DFT-PBE predicts that a sheet of MoTe2 (+1.5% uniaxial strain in its plane, at right angles to a shortest lattice vector, other dimensions held) has an average nearest-neighbor distance of 2.743 Å, a height difference Δz between the highest and lowest atoms of 4.104 Å, a shortest Mo nearest-neighbour distance of 2.700 Å and a maximum first-shell bond length around molybdenum of 2.924 Å.
DFT-PBEsol predicts that anatase-type SnO<sub>2</sub> (fixed ZrO<sub>2</sub> cell) has an average nearest-neighbor distance of 2.073 Å and an avg. NN distance at the Sn site (6 neighbors) of 2.089 Å.